Q: What does r2SCAN+rVV10 on rev-vdW-DF2 geometries give for an ordered monolayer of the amine C18H39N (R-NH2 → RNH2*, R = octadecyl) on bare (100)-oriented copper surface (4.51 molecules per nm², 2 per cell) (remark: not checked against measurements)?
A: The reaction energy per molecule (from the uncoated surface and the gas, negative if favourable) is -2.25 eV and the work function of the uncoated surface is 4.65 eV.

Task: estimate the r2SCAN+rVV10 on rev-vdW-DF2 geometries result for an ordered monolayer of the sulfonic acid C18H38O3S (R-SO3H → RSO3* + H*, R = octadecyl, H* on a surface anion) on bare monoclinic HfO2(-111) (4.58 molecules per nm², 2 per cell) (remark: not checked against measurements).
Answer: reaction energy per molecule (from the uncoated surface and the gas, negative if favourable) -4.06 eV